DFT results

Compound  Space group  System  Functional  Remark  Result  observed
Ca4SiI2Br2  P-42m  -  HSE06  -  calculated band gap 0.87 eV  -
PdPtTe2  R3m  -  PET-OMAD-S (machine-learned potential)  -  elastic constant C44 23.23 GPa; Poisson's ratio (Hill average) 0.410; longitudinal speed of sound in a polycrystal 2.966 km/s; transverse speed of sound in a polycrystal 1.161 km/s; elastic Debye temperature 139.4 K  -
CdZn2Te3  I-4m2  -  r2SCAN  -  calculated smallest direct gap 1.472 eV  -
YGaInN3  Cc  -  PBE  -  mean electronic relative permittivity 6.717  -
(11-20)-oriented KTiS2 surface  R-3m  3.7 Å film  SevenNet-l3i5 (machine-learned potential)  -  surface energy 0.16 J/m²  -
beta-silicon nitride  -  point defect C_N (site 1 of 2), 1 in 16  PBE  -  net spin moment of the cell 1 μB; largest spin moment on one atom 0.359 μB  -
Y5Ir3  P4/ncc  point defect La_Y (10-fold site), 1 in 20  r2SCAN  -  density of states within about 0.4 eV of the Fermi level 0.634 states/eV per atom  -
WRuSi  P31m  Ge substituting for Si (3-fold site), 1 in 9  PBEsol  doubtful: the average over energy may be far from the value at the Fermi level itself, and can even change the other way  density of states within about 0.4 eV of the Fermi level 0.844 states/eV per atom  -
Bi2Te2Se  R-3m  sheet, 3 layers  LAK  -  calculated smallest direct gap 0.696 eV  bulk Bi2Te2Se (R-3m): band gap 0.3 eV
(110)-oriented RuFe2Ni surface  P4/mmm  6.3 Å film  PBE  -  work function 4.70 eV  -
LiGaO2  Pna21  (100) surface, 8.1 Å film  PW91  -  ionization energy 5.77 eV  -
P-gold(I) bromide  -  -  PBE+D3(BJ)  doubtful  hole mass (harmonic mean over directions) 0.704 m_e  -
Cd3S2Se  P3m1  -  r2SCAN  -  lattice constant a 4.219 Å; lattice constant c 20.68 Å  -
LiSi2N3  Cmc21  (110) surface, 4.6 Å film  PBE  -  mean distance to the nearest neighbour 1.731 Å; distance between the film's outermost nuclei 3.614 Å; shortest distance between two atoms 1.653 Å  -
C15 HfZn2  Fd-3m  neutral point defect V_Hf, 24-atom cell, Hf-rich  PET-MAD-S 1.6 (machine-learned potential)  -  formation energy 2.09 eV  -
GeAsSe  Pnna  2D slab, 3 layers  HSE06@PBE  -  calculated band gap 2.28 eV  -